{"compound": "(100) C2H6O6P2Pu surface", "space_group": "P2_1/c, #14", "system": "top layer H, then 2 H, from the bulk band edges", "method": "HSE06 hybrid DFT", "electron affinity [eV]": 3.78}
{"compound": "(010) CdCu2S3SeSn surface", "space_group": "Cm, #8", "system": "top layer CuS, then CdSnSeS, from the bulk band edges", "method": "HSE06 hybrid DFT", "ionization energy [eV]": 6.17}
{"compound": "BN", "space_group": "F-43m", "system": "B on N's site", "method": "HSE06 hybrid DFT", "zero phonon line (electron capture at charge 0) [eV]": 3.19, "relaxation energy (electron capture at charge 0) [eV]": 1.11, "mean phonon energy (electron capture at charge 0) [meV]": 113, "lower bound on the Huang Rhys factor (electron capture at charge 0)": 9.8, "classical barrier to nonradiative capture (electron capture at charge 0) [eV]": 0.97, "emission peak if radiative (electron capture at charge 0) [eV]": 2.08}
{"compound": "Ca3O12Te2Zn3 garnet", "system": "V_O center", "method": "HSE06 hybrid DFT", "remark": "further charges may be stable", "transition level above valence band (+2/+1) [eV]": 2.08, "transition level below conduction band (+2/+1) [eV]": 2.15, "transition level above valence band (+1/0) [eV]": 2.22, "transition level below conduction band (+1/0) [eV]": 2.01}
{"compound": "La2O5Si", "space_group": "C2/c, #15", "system": "Pm_La center, site 8f at 0.15 0.12 0.83", "method": "r2SCAN with HSE06 band edges", "unpaired electrons outside 4f shells (charge +3)": 1, "unpaired electrons outside 4f shells (charge +2)": 0.00, "unpaired electrons outside 4f shells (charge +1)": 1, "unpaired electrons outside 4f shells (charge 0)": 0.00}
{"compound": "HoPdBi intermetallic", "space_group": "F-43m, #216", "system": "V_Ho center", "method": "HSE06 hybrid DFT", "remark": "4f levels left out", "transition level above valence band (0/-1) [eV]": 0.00, "transition level below conduction band (0/-1) [eV]": 0.14, "transition level above valence band (-1/-2) [eV]": 0.03, "transition level below conduction band (-1/-2) [eV]": 0.11, "transition level above valence band (-2/-3) [eV]": 0.07, "transition level below conduction band (-2/-3) [eV]": 0.07}
{"compound": "KTaS5", "space_group": "P21/c", "system": "Se on S's site, site 4e at 0.45 0.08 0.05", "method": "r2SCAN with HSE06 band edges", "remark": "further charges may be stable", "unpaired electrons (charge +1)": 1, "unpaired electrons (charge 0)": 0.00}
{"compound": "rhombohedral AlLaO3", "system": "V_O migration, doubly positive", "method": "CCSD(T) embedded in RPA+", "remark": "not checked against measurements", "migration barrier (one hop, over the shortest distance, 2.68 Å) [eV]": 0.73}
{"compound": "Cu4Ga3AlSe8 (copper gallium aluminum selenide)", "space_group": "P1, #1", "system": "(001) facet, top layer Cu, then Se, Cu, Se, Ga, Se, Ga, Se, Cu, Se, Cu, Se and Al and, on the other side, top layer Se, then Ga, Se and Al", "method": "r2SCAN meta-GGA", "mean surface energy [J/m²]": 0.46, "mean tensile surface stress averaged over directions [N/m]": 0.1}
{"compound": "FeB-type SiZr", "system": "Si–Zr antisite pair, charge: 0", "method": "r2SCAN meta-GGA", "energy to exchange two nearby atoms [eV]": 5.68}
{"compound": "(001) C14H12CdN8S2 surface", "space_group": "P-1, #2", "system": "top layer S, then C, from the bulk band edges", "method": "HSE06 hybrid DFT", "electron affinity [eV]": 4.48}
{"compound": "(11-2) Ca2O5Te surface", "space_group": "C2/c, #15", "system": "top layer O, then 2 O, from the bulk band edges", "method": "r2SCAN meta-GGA", "electron affinity [eV]": 3.81}
{"compound": "(011) O6Se2Zr surface", "space_group": "P2_1/c, #14", "system": "top layer O, then Se and O", "method": "r2SCAN meta-GGA", "filled surface states above valence top [eV]": 1.14, "tensile surface stress averaged over directions [N/m]": 0.3}
{"compound": "CuInTeS", "space_group": "I212121", "system": "(001) surface, ending in half a plane of Te over In", "method": "r2SCAN+rVV10", "outer atoms move out from slab middle (Te) [Å]": -0.06}
{"compound": "HoPdAs (holmium palladium arsenide)", "space_group": "Pnma, #62", "system": "(210) facet, top layer As, then Ho", "method": "r2SCAN meta-GGA", "outer atoms move out from slab middle (As) [Å]": 0.05}
{"compound": "(110) Ag2In2SSe3 surface", "space_group": "C2, #5", "system": "top layer Ag, then Se, Ag and Se, from the bulk band edges", "method": "HSE06 hybrid DFT", "electron affinity [eV]": 4.79}